crystal	space group	case	theory	remark	result
Mo5Ti3	P4/mmm, #123	+2.4% biaxial strain in the (110) plane	LDA	-	electronic density of states near the Fermi level (within about 0.2 eV) 1.073 states/eV per atom
ordered Hf0.5Zr0.5TiNiRu	P-4m2, #115	-	PBEsol	-	electronic density of states near the Fermi level (within about 0.2 eV) 0.964 states/eV per atom; Hill shear modulus 41.27 GPa; Hill Young's modulus EH 115.3 GPa; elastic tensor component C11 255.9 GPa; elastic tensor component C12 133.4 GPa; elastic tensor component C13 171.9 GPa
LuPt2Al2	P4/nmm	on the lattice of LaPt2Al2	r²SCAN	doubtful	electronic density of states near the Fermi level (within about 0.2 eV) 0.635 states/eV per atom
Ta6FeP2	P-62m	+1.12% shear strain between [1-100] and [11-20]	r²SCAN+SOC	-	electronic density of states near the Fermi level (within about 0.2 eV) 0.645 states/eV per atom; E_strained − E_unstrained 0.626 meV atom⁻¹; shear stress σs 1.163 GPa
SrCd3Al2	P6/mmm	on the lattice of SrAg3Al2	MS-PBEl	-	electronic density of states near the Fermi level (within about 0.2 eV) 0.289 states/eV per atom
η-InCu2	P63/mmc, #194	-	HSE06	-	electronic density of states near the Fermi level (within about 0.2 eV) 0.145 states/eV per atom
A15 triniobium germanide	-	-	SG4	doubtful: the average over energy may be far from the value at the Fermi level itself, and can even change the other way	electronic density of states near the Fermi level (within about 0.2 eV) 1.405 states/eV per atom
Ag5Hf	P4/mmm, #123	-	PBEsol	-	electronic density of states near the Fermi level (within about 0.2 eV) 0.511 states/eV per atom
ZrVS2Se2	P-3m1, #164	at 3 GPa	LDA (VWN)	doubtful: the average over energy may be far from the value at the Fermi level itself, and can even change the other way	electronic density of states near the Fermi level (within about 0.2 eV) 0.430 states/eV per atom; spin polarisation near the Fermi level 10.29 %
TaCoCu4	F-43m	-	HSE06	-	electronic density of states near the Fermi level (within about 0.2 eV) 0.130 states/eV per atom
hcp elemental iron	-	-	optB88-vdW	-	electronic density of states near the Fermi level (within about 0.2 eV) 1.276 states/eV per atom; mean Fermi speed 3.512 10⁵ m/s
ordered Sc0.5In0.5BN2	P4/mmm, #123	-	r²SCAN	-	electronic density of states near the Fermi level (within about 0.2 eV) 0.191 states/eV per atom
AgCu2	P63/mmc, #194	-	LAK	-	electronic density of states near the Fermi level (within about 0.2 eV) 0.244 states/eV per atom
Fe2YLaCSi2	Cm, #8	-	HSE06	-	electronic density of states near the Fermi level (within about 0.2 eV) 0.256 states/eV per atom
CrPd5As	P4/mmm	-	PBEsol	not the ground state	electronic density of states near the Fermi level (within about 0.2 eV) 0.814 states/eV per atom; spin polarisation near the Fermi level 82.35 %; largest single-site spin moment (m_max) 3.107 μ_B; MAE density (easy axis if positive) 0.049 MJ/m³; orbital part of the moment on the most strongly magnetic element 0.017 μ_B
Ti2TaSe6	C2/m, #12	-	rVV10	-	electronic density of states near the Fermi level (within about 0.2 eV) 0.470 states/eV per atom